Task: estimate the DFT-r2SCAN result for Ag3AsO4 (P-3m1).
Answer: modulus of rigidity 17 GPa and E-modulus 48 GPa

Task: estimate the DFT-r2SCAN result for Ca2FePdO6 (P21/c).
Answer: formation energy -1.95 eV/atom

Q: What does DFT-r2SCAN give for FeGa4Al (I4/mcm)?
A: The max. atomic moment is 1.74 μ_B, the volume magnetization μ0M is 0.21 T, the Fermi-level spin polarization magnitude is 34 % and the energy change from FM to the most stable non-FM ordering is 48 meV per magnetic atom.

Q: What does r²SCAN+rVV10 give for the C6H5OF(11-1) surface (P21)?
A: The surface energy γ is 0.15 J m⁻².

Task: estimate the r²SCAN+U result for MnFeNb4O12 (P21212).
Answer: ρ 5.32 g cm⁻³ and formation energy ΔEcp relative to the most competing phases 1 meV atom⁻¹

Task: estimate the DFT-r2SCAN result for the Gd2Ni2Al(011) surface (Immm).
Answer: WF 2.79 eV

Task: estimate the HSE06+D3 result for LiV(PO4)F (P-1).
Answer: calculated smallest direct gap 3.22 eV, ρ 3.37 g cm⁻³ and formation energy ΔEcp relative to the most competing phases -4 meV atom⁻¹

Task: estimate the r²SCAN+rVV10 result for ZnSiAsP (Cc).
Answer: bulk modulus K 88 GPa